Computed values

Crystal	Symmetry	Case	Theory	Remark	Result
ScTiIr intermetallic	-	(001) surface slab, ~8 Å thick, indexed on the ordered crystal's axes, outermost Sc replaced by La	DFT (r2SCAN)	-	magnetic moment 0.22 μ_B/atom
monoclinic Si5CGe4	#8	Mn_Si defect (site 4 of 5), sublattice concentration 1/20	DFT (r2SCAN)	-	average DOS within approximately ±0.4 eV of the Fermi level 0.084 states/eV per atom; spin polarisation in the vicinity of the Fermi level 45.85 %; total magnetization of the cell 3.067 μ_B; max. atomic spin moment m_s 3.202 μ_B
orthorhombic Mo3WS6Se2	#44	S_Se^× defect, 24 atoms per supercell, pure elements as reference	rVV10	-	formation energy E_f -0.65 eV
Sn2Se3	P-3m1	sheet, 2 layers	HSE06+D3(BJ)	-	E_vac − E_F 5.01 eV
Fe3C-type Pt3Si	-	(100)-oriented surface, 5.5 Å thick	DFT (r2SCAN)	-	surface energy σ 1.78 J/m²
Ti3Ni3GeSi2	P-62m	(10-10) surface, 10.5 Å film	DFT-LDA	-	E_vac − E_F 3.71 eV
monoclinic titanium tungsten oxide Ti3WO8	#3	-	hybrid DFT (HSE06)	-	magnetic moment 0.17 μ_B/atom
Ti2WNi	Fm-3m	-	r2SCAN+SOC	-	average DOS within approximately ±0.4 eV of the Fermi level 0.631 states/eV per atom
tetragonal Ti3Rh4Pd intermetallic	#123	-	DFT-LDA	doubtful: the average over energy may be far from the value at the Fermi level itself, and can even change the other way	average DOS within approximately ±0.4 eV of the Fermi level 0.674 states/eV per atom
trigonal rubidium sodium iridium chloride Rb2NaIrCl6	#164	-	DFT (PBEsol)	-	conduction-band effective mass 1.24 m_0
Sr4Au2N	I4/mmm	(100) surface, 10.1 Å film	DFT (r2SCAN)	doubtful	average DOS within approximately ±0.2 eV of the Fermi level 0.443 states/eV per atom
monoclinic Al2In3P2N2As	#6	-	DFT (PBEsol)	-	ΔE_mix vs. R3m In3Al2N4As and R3m In3Al2P4As 95.64 meV per atom
matlockite-type BaFI	#129	-	SevenNet-0 (machine-learned potential)	doubtful: it relaxed to a cell whose proportions differ from the given one's by over 8%	formation energy -2.98 eV per atom
tetragonal Mn2Ga3 intermetallic	#83	(110)-oriented surface, 8.5 Å thick	HISS	-	magnetic moment 1.63 μ_B/atom
tetragonal MgSc2Au2 intermetallic	#127	(100)-oriented surface, 7.6 Å thick	DFT (r2SCAN)	-	mean nearest-neighbour distance 2.754 angstrom; film thickness (nucleus to nucleus) 5.998 angstrom; closest atom–atom distance 2.740 angstrom
Y2PdGa	P4/mmm	(110) surface, 4.9 Å film	PET-OMat-S (machine-learned potential)	-	surface energy σ 0.93 J/m²
tetragonal MgLa2Al intermetallic	#123	(110)-oriented surface, 8.0 Å thick	DFT-LDA	-	calculated energy gap 0.00 eV
tetragonal Mo2RhNi intermetallic	#139	(100)-oriented surface, 3.7 Å thick	rMS-RPBEl	-	E_vac − E_F 4.24 eV
monoclinic In8N7As	#6	V_In^× defect (site 8 of 8), 32 atoms per supercell, pure elements as reference	DFT (PBEsol)	-	formation energy E_f 0.85 eV
monoclinic zirconium tantalum tin selenide ZrTaSnSe6	#8	-	DFT (r2SCAN)	-	average DOS within approximately ±0.2 eV of the Fermi level 0.240 states/eV per atom
CV2	P-3m1	-	sX-LDA	-	average DOS within approximately ±0.4 eV of the Fermi level 0.403 states/eV per atom
tetragonal sodium copper nitride NaCu2N	#123	-	MACE-MPA-0 (machine-learned potential)	doubtful: the cell and its end members may not have kept one structure	ΔE_mix vs. Pm-3m Cu3N and Pm-3m Na3N -195.7 meV per atom
orthorhombic scandium tantalum sulfide Sc4TaS2	#63	-	rev-vdW-DF2	doubtful: it includes the strain energy of another functional's geometry	formation energy -0.95 eV per atom
rhombohedral AcCsSSe	#160	-	hybrid DFT (HSE06)	-	a-axis lattice constant 4.516 angstrom; length of lattice vector c 25.15 angstrom; density ρ 5.280 g/cm^3; mean nearest-neighbour distance 3.191 angstrom; closest atom–atom distance 3.013 angstrom